Q: What does B3PW91 give for Cu2CdSiTe4 in Ama2?
A: The theoretical band gap is 1.56 eV.

Task: estimate the TPSSh result for CsPtO₆I in #149.
Answer: theoretical smallest direct gap 3.126 eV

Q: What does WC give for TiFeNiGa in #216 (remark: not the ground state)?
A: The density of states within about 0.2 eV of the Fermi level is 0.605 states/eV per atom, the mean Fermi velocity is 2.683 10⁵ m/s, the spin polarisation near the Fermi level is 33.53 % and the largest spin moment on one atom is 0.779 μB.

Task: estimate the HSE06+D3(BJ) result for C26H12S8 in P-1 (at 2 GPa) (remark: doubtful).
Answer: electron effective mass 1.74 m_e

Task: estimate the r2SCAN+D4 result for C₁₂H₂₄N₂Te₂ in #2.
Answer: theoretical band gap 1.10 eV

Task: estimate the SevenNet-l3i5 (machine-learned potential) result for RuAl3 in P63/mmc.
Answer: formation energy -0.55 eV/atom

Task: estimate the MS0 result for CrNi6Al in P4/mmm (on the lattice of CrNi6Sn).
Answer: density of states within about 0.2 eV of the Fermi level 0.842 states/eV per atom and spin polarisation near the Fermi level 21.79 %

Task: estimate the r2SCAN+D3(BJ) result for W2S3Se in Cm (+1.2% biaxial strain in the (100) plane).
Answer: lattice constant a 12.65 Å, lattice constant b 3.241 Å, lattice constant c 5.609 Å, density 7.922 g/cm³, mean distance to the nearest neighbour 2.432 Å and shortest distance from W to its first shell of neighbours 2.406 Å

Q: What does SG4 give for Cu2Zn3Ga3 in R32 (on the lattice of Ag2Zn3Ga3)?
A: The density of states within about 0.2 eV of the Fermi level is 0.225 states/eV per atom.

Q: What does PBEsol give for HNiOF in R3m (spins tetrahedral)?
A: The mean distance to the nearest neighbour is 1.392 Å.

Q: What does PET-MAD-S 1.6 (machine-learned potential) give for Ga₅P₂AsSb₂ in #160?
A: The lowest optical phonon at the zone centre (negative if imaginary) is 24.19 cm⁻¹.

Q: What does PET-OMat-S (machine-learned potential) give for MgTiN₂ in #156?
A: The volume is 11.1 Å³/atom.